Computed values

formula & case & theory & remark & result \\
\hline
Al diffusion along the coincidence interface of Ru(0001) with Si-terminated 3C-SiC(111) & domain-matched at 4:3 surface unit cells, 30° twist, SiC carrying strains of 1.4% and 1.4% & RPBE & the same calculation in r2SCAN missed its lab check; an idealized interface & energy of substitutional Al relative to the lowest-energy Al configuration there 0.00 eV; energy of the Al_Ru–V_Ru pair relative to the most stable Al state there 1.80 eV \\
Al diffusion along the coincidence interface of Cu(001) with TiN(001) & domain-matched at 13:9 surface unit cells, 33.7° twist, TiN carrying strains of 1.5% and 1.5% & RPBE & the same calculation in r2SCAN missed its lab check; an idealized interface & energy of substitutional Al relative to the lowest-energy Al configuration there 0.00 eV; energy of the Al_Cu–V_Cu pair relative to the most stable Al state there 0.40 eV; relative stability of the Al interstitial/interstitialcy (energy above the lowest-energy Al state there) 0.29 eV \\